Computed values

| Compound | Space group | Case | Functional | Remark | Result |
|---|---|---|---|---|---|
| SiF4 | I-43m | at 4 GPa | r²SCAN+D3(BJ) | doubtful | volumetric strain -17.08 % |
| luzonite (Cu₃AsS₄) | - | under uniaxial strain of +1% in the [100] direction | r²SCAN | - | frequency of the lowest Γ-point optical mode (negative values denote imaginary frequencies) 73.93 1/cm |
| Ca2CdZnTe4 | I-4 | - | GGA-PBEsol | - | bulk modulus 28 GPa |
| ordered AlP₀.₅Sb₀.₅ | R3m, rhombohedral | - | r²SCAN | - | volume per atom 24.8 Å^3/atom |